DFT results

crystal	symmetry	system	method	result
FeCoSnSi<sub>3</sub>	C2	-	PBEsol	E<sub>form</sub> -0.22 eV atom⁻¹
MgAgSn	P6<sub>3</sub>/mmc	-	PBEsol	density 6.658 g cm⁻³; mean distance to the closest neighbouring atom 2.892 Å; unit cell dimension a 4.809 Å; c-axis length 6.249 Å; mean distance between the magnesium site and the 12 closest atoms 3.176 Å
YRhTe	F-43m	-	OFR2	directionally averaged hole effective mass (harmonic mean) 0.164 m_0
InAl<sub>3</sub>SbAs<sub>3</sub>	P3m1	biaxially strained by -1.5% in the (10-10) plane	optB88-vdW	atomic volume 26.1 Å3/atom